Computed values

formula  symmetry  case  functional  avg. 1NN radial relaxation around the defect (+ outward, − inward) [Å]  largest displacement of a host atom [Å]
Ga3NiPt4La2  P-4m2, tetragonal  neutral missing gallium atom (v_Ga) (5-fold site), supercell of 30 atoms  r²SCAN  -0.016  0.443
CuB2SnO6  P-1, triclinic  neutral missing boron atom (v_B), supercell of 30 atoms  r²SCAN  0.134  0.275
Ni4Fe3Mn  P2/m, monoclinic  neutral manganese on the nickel site (Mn_Ni) (next to 8 Fe and 4 Ni), supercell of 32 atoms  r²SCAN  0.047  0.084
Ta2CN  P-6m2, hexagonal  neutral missing nitrogen atom (v_N), supercell of 36 atoms  r²SCAN  0.035  0.038
Ta2ZrBa3O9  P4/mmm, tetragonal  neutral missing barium atom (v_Ba) (site 1 of 2), supercell of 30 atoms  r²SCAN  0.061  0.143
Nb2ScBa3O9  P-3m1, trigonal  neutral scandium on the niobium site (Sc_Nb), supercell of 45 atoms  r²SCAN  0.087  0.090
SnPbSeTe  P2/m, monoclinic  neutral missing tin atom (v_Sn), supercell of 32 atoms  r²SCAN  0.103  0.314
PtRh2  I4/mmm, tetragonal  neutral platinum on the rhodium site (Pt_Rh), supercell of 27 atoms  r²SCAN  0.017  0.019
AlInCd3O6  R3m, rhombohedral  neutral missing cadmium atom (v_Cd) (site 1 of 3), supercell of 33 atoms  r²SCAN  0.317  0.402
Pd2Pt5Nb  I4/mmm, tetragonal  neutral niobium on the palladium site (Nb_Pd), supercell of 32 atoms  r²SCAN  -0.027  0.048
Si5C  P2/m, monoclinic  neutral missing silicon atom (v_Si) (site 1 of 5), supercell of 24 atoms  r²SCAN  0.124  0.522
In3PAs2  P-3m1, trigonal  neutral missing indium atom (v_In) (next to 6 As), supercell of 24 atoms  PBEsol  -0.050  0.306
ZrCa6Se8  Fm-3m, cubic  neutral zirconium on the calcium site (Zr_Ca), supercell of 30 atoms  r²SCAN  -0.108  0.121
Ta3Cr8Ga  P3m1  neutral Cr vacancy (site 1 of 4), 36-atom cell  r²SCAN  -0.060  0.061
Ga3Pd4Ca2Sb  P-4m2, tetragonal  neutral missing calcium atom (v_Ca), supercell of 30 atoms  r²SCAN  -0.010  0.089
Hf6RuGa2  P-62m  neutral Ga vacancy, 27-atom cell  r²SCAN  -0.011  0.177
Rh5RuY6  Cmmm, orthorhombic  neutral yttrium on the rhodium site (Y_Rh) (site 1 of 3), supercell of 36 atoms  r²SCAN  0.157  0.161
Hf4C3S  P6_3/mmc, hexagonal  neutral missing carbon atom (v_C) (site 1 of 2), supercell of 48 atoms  r²SCAN  0.125  0.126
Al5CuHf  P4/mmm, tetragonal  neutral copper on the hafnium site (Cu_Hf), supercell of 28 atoms  r²SCAN  -0.092  0.117
CuY2Ca  P4/mmm, tetragonal  neutral missing copper atom (v_Cu), supercell of 32 atoms  r²SCAN  -0.003  0.026
MnFe3Ni8  F222  neutral Fe vacancy (next to 2 Mn and 10 Ni), 36-atom cell  PBEsol  -0.026  0.165
TiPd14Sn  P4/mmm  neutral Pd vacancy (site 4 of 5), 32-atom cell  r²SCAN  -0.053  0.067
Ga3Pt4Sr2Sb  P-4m2, tetragonal  neutral antimony on the gallium site (Sb_Ga) (4-fold site), supercell of 30 atoms  r²SCAN  0.093  0.101
Mg2Zn3S4Se  Cm  neutral S vacancy (site 2 of 4), 30-atom cell  HSE06  -0.182  0.670